Simulation summary

Within hybrid DFT (HSE06), Mg$_{4}$SSe$_{3}$ (space group Amm2) (+2.4% (001) biaxial strain) is found to have a computed smallest direct gap of 3.504 eV, a hole mass (harmonic mean over directions) of 0.619 m_e, an energy relative to the unstrained cell of 4.117 meV/atom and a mean in-plane stress, positive in tension of 1.061 GPa.
Na$_{2}$PtS$_{2}$ (space group Immm) ([010] axis strained uniaxially by -0.8%) was studied in hybrid DFT (HSE06), where its computed smallest direct gap equals 2.712 eV, its hole mass (harmonic mean over directions) equals 1.036 m_e, its energy relative to the unstrained cell equals 0.403 meV/atom and its uniaxial stress, positive in tension equals -0.635 GPa.